[r²SCAN] ordinary Si–O bond near the interface between the SiO2 film and the polar surfaces of 4H-SiC (model no. 3), 0.2 Å into the amorphous SiO2 from interface 1, the Si face, (0001), of 4H-SiC against SiO2, total charge 0, reaction: Si-O + NH3 → Si-NH2 + H-O (remark: one path at one site in one model; the bonds that change differ from those named; not checked against measurements): energy of the initial state relative to the neutral site alone and NH3 in the gas = -0.49 eV, energy of the transition state relative to the neutral site alone and NH3 in the gas = 1.57 eV, energy of the final state relative to the neutral site alone and NH3 in the gas = 0.49 eV